Computed values

When GaAs (F-43m) with Sb replacing 3.12% of the As atoms (6.9×10²⁰ cm⁻³) (periodic array of neutral dopants, at the undoped r2SCAN lattice, no spin-orbit coupling) is calculated with LAK on r2SCAN geometries (remark: the same calculation in HSE06 missed its lab check), the calculated doping-induced change in the separation of the host-like conduction and valence band edges is -0.026 eV.
We ran LAK on r2SCAN geometries on P-doped SnO₂ (P42/mnm, 2.08% of Sn sites substituted, 5.7×10²⁰ cm⁻³) (periodic array of neutral dopants, at the undoped r2SCAN lattice, no spin-orbit coupling) (remark: the same calculation in HSE06 missed its lab check) and found that its calculated doping-induced change in the separation of the host-like conduction and valence band edges is -0.181 eV.